Simulation summary

| Compound | Symmetry | Method | Result |
|---|---|---|---|
| tetragonal Al2S2Te | I41md | r2SCAN | density 3.167 g/cm³; lattice constant a 7.112 Å; mean distance from Al to its 4 nearest neighbours 2.368 Å |
| monoclinic AsNO | Cc | r2SCAN | density 3.881 g/cm³; mean distance to the nearest neighbour 1.742 Å; lattice constant a 7.024 Å; lattice constant b 7.070 Å; lattice constant c 4.887 Å; β of the conventional cell 132.3 ° |